FeSc2Si2 (space group #127) | PBEsol | density 4.278 g/cm³ | mean distance to the nearest neighbour 2.497 Å | lattice constant a 6.214 Å | lattice constant c 4.059 Å | mean distance from the Sc site to its 15 nearest neighbours 2.986 Å
C2N2Se4 (space group #14) | PET-MAD-S 1.6+D3(BJ) (machine-learned potential) | volume 24.0 Å³ per atom